DFT results

At the LDA level, WMoSTe₃ (space group P3m1) (remark: doubtful: it includes the strain energy of another functional's geometry) shows a formation energy per atom of -0.30 eV per atom. According to PET-OMat-S (machine-learned potential), RuIrGa2 (space group P4/mmm) has a K_0 of 206 GPa.